Computed values

- AlInNb6 (Pm-3): SevenNet-l3i5 (machine-learned potential) formation energy -0.1 eV per atom
- BiMg3 (Pm-3m): LDA formation energy -0.2 eV per atom